1. 4H-SiC, vanadium substituting for Si complexed with a native C interstitial, 4H polytype, charge +1, spin 1, on the quasi-cubic site of Si, about C3v symmetry, nucleus: C with 4 Si at 1.85 to 1.89 Å, 3.89 Å from the atom with the most spin, mean of 6 alike: PBEsol on HSE06 geometries (remark: the ground state is unsure) ¹³C Fermi contact term a 3.71 MHz, dipolar ¹³C hyperfine coupling constant T (A∥ = a_iso + 2T) 0.85 MHz, atomic spin population (Voronoi partitioning) 0.014 electrons